First-principles data

crystal & case & method & remark & result \\
\hline
gas-phase ion-pair formation e⁻ + BBr3(SMe2) → BBr2(SMe2)⁺ + Br⁻ + e⁻ & - & r²SCAN-D4//ωB97X-D3(BJ) & not checked against measurements & thermochemical threshold energy at 0 K 6.22 eV \\
Pca2_1 Hf$_{0.5}$Zr$_{0.5}$O$_{2}$ (011) slab in vacuum (7 cation layers) & P$_{s}$ along c, interleaved Hf and Zr atomic layers, nothing adsorbed & r²SCAN+rVV10 & not checked against measurements; includes the effect of the field from its faces' net charge; it may have no barrier to the lower form; only metastable & excess stress per face along the cell's 5.25 Å edge (positive if tensile) -1.20 N/m; excess stress per face perpendicular to the cell's 5.25 Å edge (positive if tensile) 2.74 N/m; magnitude of the shear excess stress per face along the cell's 5.25 Å edge 1.65 N/m \\